{"formula": "STeW", "sg": "R3m, no. 160", "xc": "MGGAC", "calculated band-gap energy [eV]": 0.6}
{"formula": "AlIn2PSb2", "sg": "I-4m2, no. 119", "case": "(100)-oriented surface, 6.6 Å film", "xc": "PET-OMat-S (machine-learned potential)", "surface energy per unit area [J/m²]": 0.5}